Simulation summary

transition-state theory on rev-vdW-DF2//r²SCAN+rVV10 run on amorphous SiO2 with 4.1 OH per nm², reaction Mo(CO)6 → Mo(CO)5* + CO at a full inhibitor layer of trimethoxy(propyl)silane (bound by Si(nPr)(OMe)3 + H* → SiC5H13O2* + CH4O; 2.8 per nm²), 1.45 nm² cell, gas at 10 Pa (remark: not checked against measurements; from a constrained structure, not a true saddle; one patch of a glass that a learned potential made; the slab has a lower form; with estimated vibrations) finished: common logarithm of the forward reaction rate coefficient (per second, from the adsorbed state) at 250 °C = -26.4
PBEsol on r²SCAN+rVV10 geometries run on unsupported (110) nanosheet comprising 8 cationic layers of c-HfO2 (Fm-3m), 2 H2O(ads) per side per cell, cell area 36 Å² (remark: not checked against measurements; the film left that phase as it relaxed, and what it became depends on the search; sensitive to the arrangement of H) finished: magnitude of the vacuum potential step across the slab = 0.01 eV
LAK on r²SCAN geometries run on amorphous InGaZnO4 (cooled at 270 K/ps), O atom (bonded to 2 In and 1 Ga; to 2 In and 2 Ga without the defect; 3.14 Å from the defect) at an O vacancy holding two H (charge 0; as two H on metals; the missing O was bonded to 1 In, 1 Ga and 2 Zn; nearest metals Ga at 1.9 Å, Zn at 2.1 Å, Zn at 3.1 Å, In at 3.3 Å and In at 3.4 Å) (remark: such values missed their lab check; a learned potential made the glass; includes a lasting rearrangement of the glass) finished: C_Q(¹⁷O) = 4.40 MHz
HSE06-D3(BJ)//r²SCAN+rVV10 run on Si(100)-(2×1):Cl with one Cl on each dimer atom, etch step (*O)2(*SiCl)SiCl + HCl(g) → (*O)2SiCl2 + *SiHCl (HCl breaking the Si-Si dimer bond; O inserted in two of its back bonds), 1.18 nm^2 surface supercell (remark: r2SCAN+rVV10 missed its lab check on barriers) finished: intrinsic activation energy (relative to the adsorbed reactant) = 1.92 eV, relative energy of the transition state, with the separated reactants as zero = 1.76 eV, backward reaction barrier = 2.41 eV, effective barrier, defined as the largest rise from any state to a later state = 1.92 eV
harmonic transition-state theory on r²SCAN+rVV10//rev-vdW-DF2 run on reaction Ru(EtCp)(dmpd)* → Ru(cyclo[C(CHCH3)CHCHCHCH])(dmpd)* + H* on Ru(0001) precovered with 3.8 NH per nm², 1.59 nm² cell, dmpd: 2,4-dimethylpentadienyl (remark: the same calculation in rev-vdW-DF2 missed its lab check on clean surfaces' barriers; any barrier to entering the layer is left out; may be too fast, as any rise to the separated fragments isn't counted) finished: log10 of the reactive sticking coefficient at 300 °C, neglecting site blocking by the layer = 0.0